When CaCl2-type CaBr2 (space group Pnnm) is calculated with r2SCAN, the mean electron mass is 0.80 m_e.
We ran PBE on orthorhombic calcium carbonate (CaCO3) (space group Pnma) (+0.8% biaxial strain in the (001) plane) and found that its mean electron mass is 1.43 m_e.
When LiSbS2 (space group P4/mmm) is calculated with r2SCAN+D3(BJ) (remark: doubtful: it includes the strain energy of another functional's geometry), the energy relative to the P3m1 structure is -87.40 meV/atom.
When Ga3AlP4 (space group R3m) (-1.2% biaxial strain in the (0001) plane) is calculated with SevenNet-0 (machine-learned potential), the volume is 21 Å³/atom.